First-principles data

Compound & System & Theory & Remark & Result \\
\hline
Ga vacancy near the interface of Al2O3 on GaN(0001) & GaN side of interface 2, the N-face (000-1) of GaN facing Al$_{2}$O$_{3}$, 1.6 Å in, 4 N neighbours & HSE06 & one site in one model; a metastable level; the defect moves or rebonds away from this site; this method missed its lab check & transition level above valence band of GaN (+2/+1) 1.88 eV; transition level below conduction band of GaN (+2/+1) 1.33 eV; transition level above valence band of amorphous Al2O3 (+2/+1) 3.33 eV; transition level below conduction band of amorphous Al2O3 (+2/+1) 2.10 eV; transition level above valence band of GaN (+2/0) 1.52 eV; transition level above valence band of GaN (+1/0) 1.16 eV \\
an N dangling bond (backed by three Ga) near the interface of SiO2 on the polar faces of GaN & 1.1 Å into the GaN from interface 2, the N face, (000-1), of GaN against SiO2 & HISS & one site in one model; the same calculation in HSE06 failed its lab check on Si and SiC & transition level above valence band of GaN (+1/0) 0.00 eV; transition level above valence band of GaN (0/-1) 2.25 eV \\
N vacancy near the Si$_{3}$N$_{4}$/GaN interface, polar faces of GaN & GaN side of interface 1, the Ga-face (0001) of GaN facing Si$_{3}$N$_{4}$, 3.9 Å in, 4 Ga neighbours & HISS & one site in one model; a metastable level in HSE06; the same calculation in HSE06 missed its lab check & transition level above valence band of GaN (+3/+2) 0.91 eV; transition level above valence band of GaN (+2/+1) 0.83 eV \\